r2SCAN+rVV10 gives CsAgTe (P63/mmc) a net magnetic moment of 0.00 μB per atom. PBE predicts that HfIrSn (F-43m) has a net magnetic moment of 0.00 μB per atom. r2SCAN gives NaPr2RuO6 (P21/c) (remark: 4f moments left out) a net magnetic moment of 0.00 μB per atom. r2SCAN gives beta-B2O3 (Cmc21) a net magnetic moment of 0.00 μB per atom.